DFT results

- BaCl₄Pu [C2/c]: r²SCAN+rVV10 nearest neighbours (Pu–Cl) 2.93 Å, nearest neighbours (Ba–Cl) 3.13 Å
- Al₂Na₂Se₃ [C2/m]: r²SCAN nearest neighbours (Al–Se) 2.44 Å, nearest neighbours (Na–Se) 2.97 Å